Crystal, Symmetry, Theory, Result
AgCuZnSnTe4, I-4, r2SCAN+rVV10, V/N 29.8 Å³/atom
CaNi2Al, P63/mmc, r2SCAN, E_form of the lowest-energy stoichiometric antisite pair 0.85 eV